Calculated properties

Formula & System & Functional & Remark & In 1s binding energy shift in the initial-state approximation, relative to the In mean in the pristine film [eV] & Initial-state contribution to the In 1s binding energy shift, referenced to the same atom with no defect present [eV] \\
\hline
amorphous InGaZnO4 of low density (5.53 g/cm³) & In atom (bonded to 5 O; 3.96 Å from the defect) at an O vacancy holding two H (charge 0; as two H on metals; the missing O was bonded to 4 In; nearest metals In at 2.1 Å, In at 2.3 Å, In at 2.3 Å, In at 2.5 Å and Zn at 3.5 Å) & r2SCAN & not checked against measurements; a learned potential made the glass; the structure isn't a minimum in HSE06; with the core hole its sign may differ & 0.18 & 0.00 \\